First-principles data

According to vdW-DF2, bis(1-dimethylamino-2-methyl-2-propoxo)tin adsorbed on bare Cu(111) (coverage 0.67 per nm², intact) (remark: partly dissociated, with a bond stretched by over 18%) has a shortest Sn_ads–Cu_surf bond distance of 2.85 Å.